Simulation summary

[r2SCAN] Zr2O2Te in P-3m1: magnetic moment = 0.00 μB per atom
[r²SCAN+rVV10] Zn19SnTe20 (zinc tin telluride) in I-4, No. 82: magnetic moment = 0.00 μB per atom
[r2SCAN] thallium uranate (Tl2UO4) in I4/mmm, No. 139: magnetic moment = 0.00 μB per atom
[r2SCAN] BeAlGeN3 in Cmc2_1, No. 36: magnetic moment = 0.00 μB per atom
[r2SCAN] LiTa2N3 (lithium tantalum nitride) in Pmmn, No. 59: magnetic moment = 0.00 μB per atom
[r2SCAN] CaGe in Cmcm: magnetic moment = 0.00 μB per atom
[r²SCAN+rVV10] ordered Mg0.2Zn0.8Se in I-4m2, No. 119: magnetic moment = 0.00 μB per atom
[r²SCAN+U+rVV10] Fe2O(NO3)4 in C2/c, No. 15: magnetic moment = 0.00 μB per atom